Simulation summary

At the r2SCAN+rVV10 level, a surface Ga atom (bonded to 3 As, and to C of the adsorbate; 0.3 Å below the adsorbate-free surface's top heavy atom) beside intact adsorbed MgCp2 on clean GaAs(110) surface (coverage 0.74 per nm²) (remark: partly dissociated, with a bond stretched by over 18%) shows a minimum Ga–As bond length of 2.44 Å, a longest Ga–As bond length of 2.46 Å and a Ga(surface)-C(adsorbate) bond distance of 2.18 Å.